crystal, symmetry, case, method, result
Sn4IrNi3Sc2, "P-4m2, tetragonal", 193Ir Mössbauer spectrum, r2SCAN, isomer shift against Ir metal (Ir) -0.35 mm/s
Zr3NiIr2Ga3, P-62m, 193Ir Mössbauer spectrum, r2SCAN, isomer shift against Ir metal (Ir) 1.38 mm/s
Nb6IrSb, Pm-3, 193Ir Mössbauer spectrum, r2SCAN, isomer shift against Ir metal (Ir) 1.46 mm/s; quadrupole splitting (Ir) 0.00 mm/s
Al4Ga2IrLa, "P4/mmm, tetragonal", 193Ir Mössbauer spectrum, r2SCAN, isomer shift against Ir metal (Ir) 1.02 mm/s